DFT results

Substitutional Cd on the In site (6-fold site) in In7 Sn3 (P63mc, hexagonal) (1 of 28 replaced) was studied in r²SCAN, where its substitution energy equals 0.23 eV.
Within DFT-LDA, substitutional Zr on the Y site (next to 1 Bi, 2 P and 3 Te) in Bi1 P2 Te3 Y6 (P-1, triclinic) (1 of 18 replaced) (remark: doubtful: it includes the strain energy of another functional's geometry) is found to have a substitution energy of 1.28 eV.